BaV2O6·H2O (#19), on the r2SCAN structure
functional: G₀W₀@r2SCAN
calculated minimum direct energy gap: 5.42 eV

tetragonal chalcocite (Cu2S)
functional: GW (G₀W₀@r2SCAN)
calculated minimum direct energy gap: 1.58 eV
bandgap calculated with spin–orbit coupling (SOC): 1.41 eV
calculated minimum direct band gap with spin-orbit coupling: 1.57 eV
lab value: Cu2S (chalcocite, orthorhombic): band gap = 1.2 eV (direct); Cu2S (γ): smallest direct gap = 1.83 eV (film, 300 K, transmission and reflection)

FeAsP (P21/c)
functional: GW (G₀W₀@r2SCAN)
calculated minimum direct energy gap: 0.80 eV
QP weight at the VBM: 0.70
spectral weight of the quasiparticle peak at the CBM: 0.70
bandgap calculated with spin–orbit coupling (SOC): 0.62 eV
calculated minimum direct band gap with spin-orbit coupling: 0.80 eV